6-layer stack of BN in Ab Ca Ab Bc Ca Ab stacking, stacking notation starts at the bottom, capitals mark anions by rev-vdW-DF2 (remark: not checked against measurements) => lattice constant (fixed at the lone layer's) 2.509 Å, electrostatic potential step (vacuum above minus below) 425.0 mV, out-of-plane 2D polarization (positive upward) 3.763 pC/m